DFT results

## Si, complex formed by a S substitutional and a B substitutional (S(Si)–B(Si)), charge 0, spin 1/2, about C3v symmetry, nucleus: Si with 1 B at 2.02 Å and 3 Si at 2.36 to 2.38 Å, 2.02 Å from the atom with the most spin, mean of 3 alike
HSE06 results
remark: probably depends on the cell's size; the isotropic part lacks core polarization
²⁹Si A-tensor principal component of least magnitude: 16.3 MHz
²⁹Si principal hyperfine coupling constant (intermediate in magnitude): 16.8 MHz
largest-magnitude principal component of A(²⁹Si): 17.5 MHz